{"compound": "NaCa2CsCl6", "space_group": "R3", "method": "r2SCAN meta-GGA", "remark": "doubtful", "orientationally averaged effective hole mass (harmonic average) [m_0]": 2.452}
{"compound": "ordered Zn2AsI0.5Br0.5", "space_group": "#82", "method": "r2SCAN+D3(BJ)", "conduction-band effective mass [m_0]": 0.14}
{"compound": "Ti4C2GeZn", "space_group": "#187", "method": "HSE06 hybrid DFT", "density of states N(E) averaged over approximately E_F ± 0.2 eV [states/eV per atom]": 0.314}
{"compound": "InGa3Te2Se2", "space_group": "R3m", "system": "-0.5% biaxial strain in the (0001) plane", "method": "HSE06+D3(BJ)", "remark": "without LO-TO splitting", "ω_max(Γ) [cm-1]": 303}
{"compound": "BaSr2CaSe4", "space_group": "P2/m", "method": "DFT (PBEsol)", "bulk modulus B_0 [GPa]": 45}
{"compound": "La2Ru3Pt", "space_group": "#166", "method": "SevenNet-l3i5 (machine-learned potential)", "Voigt–Reuss–Hill shear modulus [GPa]": 13.15, "Young's modulus E in the Hill approximation [GPa]": 38.20, "C11 [GPa]": 170.4, "C12 [GPa]": 158.7, "C13 [GPa]": 108.1, "C33 [GPa]": 143.4}
{"compound": "GaAl4N2As3", "space_group": "#160", "method": "PET-OMat-S (machine-learned potential)", "remark": "without LO-TO splitting", "ω_max(Γ) [cm-1]": 668}
{"compound": "LaTeBr", "space_group": "#129", "system": "in the LaTeCl lattice", "method": "HSE06 hybrid DFT", "calculated minimum direct band gap [eV]": 0.879}